formula, symmetry, case, functional, result
(NH4)2S4, C2, -, r2SCAN+rVV10, calculated smallest valence-to-conduction band separation at the same k-point 2.36 eV
Cu₂ZrCl₆, R3̄, -, HSE06+D3, calculated smallest valence-to-conduction band separation at the same k-point 3.21 eV; crystal density 3.53 g/cc; ΔE vs. competing phases 10 meV/atom
NaAlS₂, R3̄m, -, HSE, calculated smallest valence-to-conduction band separation at the same k-point 4.11 eV
FeNb₂S₆, P6₃/mcm, -, HSE, calculated smallest valence-to-conduction band separation at the same k-point 1.81 eV
Li4Pt3O8, R-3m, -, r²SCAN, calculated smallest valence-to-conduction band separation at the same k-point 1.71 eV
Na₂CuP, P6₃/mmc, -, HSE, calculated smallest valence-to-conduction band separation at the same k-point 0.53 eV
C₅H₃NCl₄, P1, NM calculation, r2SCAN+D4, calculated smallest valence-to-conduction band separation at the same k-point 3.26 eV
Cs₂Pb₂Si₂O₇, P3̄m1, -, HSE, calculated smallest valence-to-conduction band separation at the same k-point 4.50 eV
BaBe₂N₂, P4/mbm, -, HSE, calculated smallest valence-to-conduction band separation at the same k-point 1.47 eV
NaMg₂AlTe₄, Pmn2₁, -, HSEsol, calculated smallest valence-to-conduction band separation at the same k-point 3.19 eV; calculated E_g (with SOC) 2.91 eV; crystal density 3.77 g/cc; ΔE vs. competing phases 18 meV/atom
Bi2AcO4Cl, P4/mmm, -, HSE, calculated smallest valence-to-conduction band separation at the same k-point 2.61 eV
Li9Ni2O4F5, Immm, -, HSE, calculated smallest valence-to-conduction band separation at the same k-point 4.32 eV